DFT results

Calculations on Na3ScSb2Se6 in C2/m with r2SCAN+rVV10 shifted to the HSE06 gap yield an index of refraction at 589 nm for light polarized perpendicular to the ab-plane of 3.21, an a-axis refractive index at 589 nm of 4.75 and a refractive index at 589 nm for light polarized along b of 4.77.

With r2SCAN+rVV10 shifted to the HSE06 gap, we obtain for AgFr5O2Te in P4/mmm an ordinary refractive index at 589 nm of 2.06 and a refractive index along the c axis at 589 nm of 2.14.

Calculations on BiTlSeCl2 in Cmcm with r2SCAN+rVV10 shifted to the HSE06 gap yield an a-axis refractive index at 589 nm of 2.89, a refractive index at 589 nm for light polarized along b of 2.63 and a refractive index along the c axis at 589 nm of 3.05.

With r2SCAN+rVV10 shifted to the HSE06 gap, we obtain for C8H16CuN4O2 in P-1 an index of refraction at 589 nm for light polarized 42° from the c-axis of 1.54, an index of refraction at 589 nm along a principal axis tilted 48° from a of 1.60 and a n(589 nm) at 21° from the b axis of 1.80.

Calculations on C14H14B2N2NiO8S4 in P-1 with r2SCAN+rVV10 shifted to the HSE06 gap yield a n(589 nm) at 48° from the b axis of 1.84, an index of refraction at 589 nm along a principal axis tilted 41° from a of 2.10 and a n(589 nm) at 43° from the b axis of 2.52.

Calculations on DyTeI in Pmmn with r2SCAN+rVV10 shifted to the HSE06 gap yield an a-axis refractive index at 589 nm of 2.75, a refractive index at 589 nm for light polarized along b of 2.98 and a refractive index along the c axis at 589 nm of 2.56.

Calculations on CrMnGeF6 in Cc with r2SCAN+U shifted to the HSE06 gap yield an index of refraction at 589 nm for light polarized 36° from the c-axis of 1.55, an index of refraction at 589 nm along a principal axis tilted 30° from a of 1.57 and a refractive index at 589 nm for light polarized along b of 1.58.

Calculations on TmKSe2 in R-3m with r2SCAN+rVV10 shifted to the HSE06 gap yield an ordinary refractive index at 589 nm of 2.44 and a refractive index along the c axis at 589 nm of 2.29.

Calculations on VLiNaBr6 in C2 with r2SCAN+U+rVV10 shifted to the HSE06 gap yield an index of refraction at 589 nm for light polarized 35° from the c-axis of 2.32, a refractive index at 589 nm for light polarized along b of 2.38 and an index of refraction at 589 nm along a principal axis tilted 36° from a of 2.49.

With r2SCAN+rVV10 shifted to the HSE06 gap, we obtain for KNdCdCl6 in P-31c an ordinary refractive index at 589 nm of 1.73 and a refractive index along the c axis at 589 nm of 1.71.

Calculations on CsRbSb2O4 in C2 with r2SCAN shifted to the HSE06 gap yield a refractive index at 589 nm for light polarized along b of 1.84, a principal refractive index at 589 nm (axis close to the bc-plane normal) of 1.91 and an index of refraction at 589 nm for light polarized 6° from the c-axis of 2.01.

With r2SCAN shifted to the HSE06 gap, we obtain for LiMgAsO4 in Cmcm an a-axis refractive index at 589 nm of 1.70, a refractive index at 589 nm for light polarized along b of 1.73 and a refractive index along the c axis at 589 nm of 1.72.

With r2SCAN+rVV10 shifted to the HSE06 gap, we obtain for Mg2In2S5 in R3m an ordinary refractive index at 589 nm of 2.57 and a refractive index along the c axis at 589 nm of 2.69.

Calculations on CdBaO2 in Pnma with r2SCAN shifted to the HSE06 gap yield an a-axis refractive index at 589 nm of 2.19, a refractive index at 589 nm for light polarized along b of 2.17 and a refractive index along the c axis at 589 nm of 2.18.

Calculations on barium squarate in I4/mcm with r2SCAN shifted to the HSE06 gap yield an ordinary refractive index at 589 nm of 1.81 and a refractive index along the c axis at 589 nm of 2.05.

With r2SCAN+rVV10 shifted to the HSE06 gap, we obtain for C14H32Cl8Fe2N4O6 in P-1 a principal refractive index at 589 nm (axis close to the bc-plane normal) of 1.70, an index of refraction at 589 nm for light polarized 13° from the c-axis of 1.72 and a n(589 nm) at 24° from the b axis of 1.73.

With r2SCAN+rVV10 shifted to the HSE06 gap, we obtain for InBiTl2Cl6 in R3 an ordinary refractive index at 589 nm of 2.28 and a refractive index along the c axis at 589 nm of 2.30.

With r2SCAN+rVV10 shifted to the HSE06 gap, we obtain for GaSeCl in Pnnm an a-axis refractive index at 589 nm of 2.34, a refractive index at 589 nm for light polarized along b of 2.20 and a refractive index along the c axis at 589 nm of 2.37.

With r2SCAN+rVV10 shifted to the HSE06 gap, we obtain for C14H8O2N2Br2 in P-1 an index of refraction at 589 nm along a principal axis tilted 42° from a of 1.59, a n(589 nm) at 39° from the b axis of 2.33 and an index of refraction at 589 nm for light polarized 24° from the c-axis of 3.44.

With r2SCAN shifted to the HSE06 gap, we obtain for CrNdS3 in Pnma an a-axis refractive index at 589 nm of 3.75, a refractive index at 589 nm for light polarized along b of 3.94 and a refractive index along the c axis at 589 nm of 3.49.

Calculations on Ba3SrTa2O9 in P-3m1 with r2SCAN shifted to the HSE06 gap yield an ordinary refractive index at 589 nm of 2.04 and a refractive index along the c axis at 589 nm of 2.01.

With r2SCAN+U shifted to the HSE06 gap, we obtain for VInK2F6 in P-1 a n(589 nm) at 53° from the b axis of 1.60, an index of refraction at 589 nm along a principal axis tilted 39° from a of 1.63 and an index of refraction at 589 nm for light polarized 34° from the c-axis of 1.63.

Calculations on CrCsP2Se7 in C2 with r2SCAN+rVV10 shifted to the HSE06 gap yield an index of refraction at 589 nm for light polarized perpendicular to the ab-plane of 2.52, a refractive index at 589 nm for light polarized along b of 2.84 and an a-axis refractive index at 589 nm of 2.94.

With r2SCAN+U shifted to the HSE06 gap, we obtain for vanadium dioxide in C2/m an index of refraction at 589 nm along a principal axis tilted 40° from a of 2.46, an index of refraction at 589 nm for light polarized 36° from the c-axis of 2.75 and a refractive index at 589 nm for light polarized along b of 2.78. In the lab, VO2 (P21/c) shows a refractive index of 2.51 (at 630 nm).

With r2SCAN+rVV10 shifted to the HSE06 gap, we obtain for C4H10Bi in P21/c an index of refraction at 589 nm along a principal axis tilted 44° from a of 1.99, a refractive index at 589 nm for light polarized along b of 2.09 and an index of refraction at 589 nm for light polarized 20° from the c-axis of 2.18.

With r2SCAN shifted to the HSE06 gap, we obtain for Ag3Co(CN)6 in P-31m an ordinary refractive index at 589 nm of 1.79 and a refractive index along the c axis at 589 nm of 1.90.

With r2SCAN shifted to the HSE06 gap + spin-orbit coupling, we obtain for SrTlI3 in Cmcm an a-axis refractive index at 589 nm of 2.24, a refractive index at 589 nm for light polarized along b of 2.19 and a refractive index along the c axis at 589 nm of 2.17.

Calculations on CuCd2As2O8 in P-1 with r2SCAN shifted to the HSE06 gap yield an index of refraction at 589 nm for light polarized 27° from the c-axis of 1.76, a n(589 nm) at 32° from the b axis of 1.85 and an index of refraction at 589 nm along a principal axis tilted 59° from a of 1.88.

Calculations on AmO3H3 in P63/m with r2SCAN shifted to the HSE06 gap yield an ordinary refractive index at 589 nm of 1.79 and a refractive index along the c axis at 589 nm of 1.93.

With r2SCAN shifted to the HSE06 gap, we obtain for Na3AlB2O6 in P-3m1 an ordinary refractive index at 589 nm of 1.58 and a refractive index along the c axis at 589 nm of 1.55.

With r2SCAN+rVV10 shifted to the HSE06 gap, we obtain for low-temperature germanium(IV) sulfide in Fdd2 an a-axis refractive index at 589 nm of 2.38, a refractive index at 589 nm for light polarized along b of 2.38 and a refractive index along the c axis at 589 nm of 2.32. Measurements on it find a refractive index of 2.3 (orthorhombic, single crystal, greatest principal value, yellow light) and a refractive index of 2.25 (orthorhombic, single crystal, least principal value, yellow light).

Calculations on YbCa2AsCl3 in P4/mmm with r2SCAN+rVV10 shifted to the HSE06 gap yield an ordinary refractive index at 589 nm of 2.32 and a refractive index along the c axis at 589 nm of 2.66.